Simulation summary

With DFT-r2SCAN, we obtain for a La2Ni4Sb3Sn(100) slab (space group No. 115) (ISPIN = 1) a surface energy of 1.0 J m⁻².
Calculations on CeN2Sr (space group No. 166) with r2SCAN+rVV10 yield a K_0 of 128 GPa.
Calculations on a CuPt2Tm(212) slab (space group No. 123) with DFT-r2SCAN yield a WF of 4.1 eV.
Calculations on TcZn8Si7Sb16 (space group I-4) with DFT-PBEsol yield a D_calc of 5.31 g/cm^3, a formation energy ΔE_cp relative to the most competing phases of 171 meV per atom and a DOS at the Fermi level of 0.13 per eV per atom.
With r2SCAN+rVV10, we obtain for As3SeTb4 (space group No. 139) a G of 60 GPa and a modulus of elasticity in tension of 147 GPa.
With DFT-r2SCAN, we obtain for the (11-20) surface of Pt9Ag17Sn (space group R3m) a WF of 4.5 eV.
With r2SCAN+rVV10, against HSE06's band edges, we obtain for a lithium substitutional on magnesium (LiMg) in CdMg2Te5Zn2 (space group No. 119) a min(E_T − E_V, E_C − E_T) for the deepest defect level of 0.20 eV and an acceptor energy level E_A measured from the top of the valence band of 0.20 eV.
Calculations on N2ScZr2 (space group No. 71) with DFT-r2SCAN yield a K_0 of 163 GPa.
Experiment gives CuI (F-43m) a density of 5.67 g/cm³ (marshite) and a cohesive energy of 123 kcal/mol (four-coordinate structure). Calculations on zinc-blende CuI with DFT-r2SCAN yield a D_calc of 5.79 g/cm^3, a formation energy ΔE_cp relative to the most competing phases of 22 meV per atom and an E_coh of 2.77 eV per atom.
Calculations on an AlGeNi6(111) slab (space group No. 225) with DFT-r2SCAN yield a surface energy of 1.9 J m⁻².
Experimentally, BaBe2Si2O7 (barylite) has a density of 4 g/cm³. With DFT-r2SCAN, we obtain for BaBe2Si2O7 (space group Pmn21) a D_calc of 4.01 g/cm^3, a formation energy ΔE_cp relative to the most competing phases of -40 meV per atom and an E_coh of 6.37 eV per atom.
With DFT-r2SCAN, we obtain for PuNiC2 (space group Amm2) a net spin moment of 0.0 μB per atom.
Calculations on Ag9GaSe6 (space group No. 198) with DFT-HSE06 yield a calculated bandgap energy of 0.7 eV.
Calculations on NpHBr2 (space group P63/mmc) with r2SCAN+rVV10 yield a calculated bandgap energy of 1.4 eV.
Calculations on ScPtSi2 (space group Pnma) (no spin) with DFT-r2SCAN yield a D_calc of 7.25 g/cm^3, an E_coh of 5.66 eV per atom and a DOS at the Fermi level of 0.374 per eV per atom.
Calculations on C14 Fe2Mo with DFT-r2SCAN yield a formation energy per atom of 0.1 eV per atom.
With DFT-r2SCAN, we obtain for an Al2Nb(11-22) slab (space group No. 194) a WF of 4.3 eV.
Calculations on KBaVO4 (space group Pnma) with r2SCAN+rVV10 yield a formation energy per atom of -2.9 eV per atom.
With DFT-r2SCAN, we obtain for A15 Ta3Au (space group Pm-3n) a D_calc of 17.37 g/cm^3, a formation energy ΔE_cp relative to the most competing phases of 54 meV per atom, an E_coh of 6.88 eV per atom and a DOS at the Fermi level of 1.47 per eV per atom.
Calculations on N6O14Pd (space group No. 14) with DFT-r2SCAN yield a D_calc of 2.41 g/cm^3, a formation energy ΔE_cp relative to the most competing phases of 45 meV per atom and an E_coh of 3.65 eV per atom.
Calculations on an Al8Ir2V(100) slab (space group No. 71) with DFT-r2SCAN yield a WF of 4.6 eV.
Calculations on Fe32Ge16NSi16 (space group No. 71) (ISPIN = 1) with DFT-r2SCAN yield a D_calc of 8.01 g/cm^3, an E_coh of 4.39 eV per atom and a DOS at the Fermi level of 0.216 per eV per atom.
Calculations on an Ag3AuLa(201) slab (space group No. 11) with DFT-r2SCAN yield a WF of 3.7 eV.
Calculations on a C2N4Ti9(01-14) slab (space group No. 165) with DFT-r2SCAN yield a WF of 2.9 eV.